Simulation summary

compound & space group & system & method & remark & result & observed \\
\hline
Ga2GeTe & No. 122 & +1% biaxial strain parallel to (001) & GGA-PBEsol & - & minimum optical phonon frequency ω_min at the Γ point (imaginary modes negative) 54.51 cm-1 & - \\
CuPbAsO4 & No. 2 & -0.75% biaxial strain parallel to (001) & HSE & - & calculated VBM–CBM gap 3.3 eV & - \\
Mg6IrCu2 & No. 164 & - & GGA-PBEsol & - & heat of formation 0.0 eV/atom & - \\
Li2CdGeSe2Te2 & No. 5 & - & r²SCAN & - & average volume per atom 28 Å³ per atom & - \\
Li2CaMgCl6 & R3 & - & PET-MAD-S 1.6+D3(BJ) (machine-learned potential) & - & C44 19.91 GPa; Poisson's ratio (Hill) 0.281; polycrystalline longitudinal elastic wave velocity v_l 5.093 km/s; transverse elastic wave velocity in the polycrystal 2.810 km/s; Debye temperature from elastic wave velocities 337.2 K & - \\
TaSe2 & No. 166 & uniaxially strained by -1.5% along [11-20] & rev-vdW-DF2 & - & average DOS within approximately ±0.2 eV of the Fermi level 0.550 states/eV per atom; mean magnitude of the group velocity on the Fermi surface 4.948 10⁵ m/s & - \\
IrRu3 & No. 194 & - & HSE & - & average DOS within approximately ±0.2 eV of the Fermi level 0.677 states/eV per atom & - \\
CaAg2S2 & No. 164 & - & LDA & - & average volume per atom 19 Å³ per atom & - \\
Cu2InBSe4 & I-4 & - & GGA-PBEsol & - & heat of formation -0.2 eV/atom & - \\
ordered Ag2AuTa0.5Nb0.5S4 & No. 115 & - & GGA-PBEsol & without LO-TO splitting & maximum zone-center phonon frequency (no LO-TO splitting) 389 cm-1 & - \\
ZnS & P3m1 & +1% biaxial strain in the (11-20) plane & GGA-PBEsol & - & minimum optical phonon frequency ω_min at the Γ point (imaginary modes negative) 27.28 cm-1; average ε_∞ 6.093; zero-frequency electronic refractive index (directional average) 2.468 & unstrained ZnS (cubic, F-43m): refractive index 2.36 (polycrystal, at 600 nm, CVD, hot isostatically pressed, multispectral grade); unstrained ZnS (sphalerite, F-43m): electronic permittivity 5.2 \\
Ca6Mg3AgAu2 & Cmmm & - & PET-OMAD-S (machine-learned potential) & - & average volume per atom 26 Å³ per atom & - \\
Ti2IrCu5 & No. 21 & - & PET-OMat-S (machine-learned potential) & - & B_0 157 GPa & - \\
Sr3InO & No. 221 & - & SevenNet-0 (machine-learned potential) & - & polycrystalline longitudinal elastic wave velocity v_l 4.126 km/s; transverse elastic wave velocity in the polycrystal 2.241 km/s; Debye temperature from elastic wave velocities 244.2 K & - \\
KNa2P & No. 225 & - & PET-OMat-S+D3(BJ) (machine-learned potential) & - & B_0 26 GPa & - \\
LuInSe2 & No. 160 & - & HISS & - & calculated VBM–CBM gap 1.2 eV & - \\